* CuP₂SbSe₆ [P3̄1c], +1.6% (112̄0) biaxial strain, out-of-plane dimension fixed: PBE+D3(BJ) mean NN distance 2.301 Å, shortest center-to-vertex distance in the Se coordination polyhedron 2.192 Å, longest center-to-vertex distance in the Se coordination polyhedron 2.240 Å
* As3In2GaSe6Te3, sheet: DFT (PBE) (remark: doubtful) electron affinity 4.0 eV